DFT results

formula  symmetry  case  experiment  theory  remark  result
Fe2MnGeN  #140  -  -  r²SCAN  -  net magnetic moment μ 0.4 μ_B/atom
YVO4  I41/amd  -  density = 4.25 g/cm³ (zircon, calculated from X-ray cell)  r²SCAN  -  D_calc 4.24 g cm⁻³; signed distance to the hull of all other phases (positive above) -200 meV per atom; cohesive energy (E_coh) 6.65 eV/atom
CuNb3O8  P21/c  -  -  HSE06  -  formation energy per atom -2.4 eV/atom
cinnabar-type HgTe  -  temperature: 300, bands: hse06, carriers: holes, doping: 19  -  perturbation theory (r2SCAN)  -  electronic dielectric constant supplied to AMSET 14.4
Hf4C3Cl2  #164  -  -  r²SCAN  -  second-largest principal plasma energy ħω_p as a fraction of the largest 1; flat-surface solar absorptance 55 %; daylight transmittance at a film thickness of 200 nm 0.00 %; plasmonic FOM (−Re ε/Im ε) at 555 nm 0.00; spectral reflectance at 555 nm 25 %; reflectance contrast between polarisations at 555 nm 33 points
CoTmH3  #63  -  -  r²SCAN  4f moments left out  net magnetic moment μ 0.0 μ_B/atom
AlGe2N4  I-42d  -  -  r²SCAN  -  D_calc 4.74 g cm⁻³; signed distance to the hull of all other phases (positive above) 243 meV per atom; cohesive energy (E_coh) 4.67 eV/atom; DOS at EF 0.17 per eV per atom
Nb4Ta6O7  #139  -  -  r2SCAN, with independent particles  -  film k at 193 nm 2.12; n_film(193 nm) 1.73; thickness for OD 3 at 193 nm 51 nm